| formula | space group | case | method | remark | relaxation volume in charge state 0 [Å^3] | formation energy sensitivity to equibiaxial tensile strain in the (001) plane for the defect with charge 0, ∂E_form/∂ε [meV/%] | strain coefficient of the formation energy for uniaxial stress along [100], tension positive, charge state q = 0 [meV/%] |
|---|---|---|---|---|---|---|---|
| ordered Hf0.5Zr0.5O2 | Pc, monoclinic | defect pair of lanthanum on the zirconium site and tantalum on the hafnium site, chemically ordered alloy, most stable configuration at every charge state | HSE | not checked against measurements | 10.3 | -193 | -58 |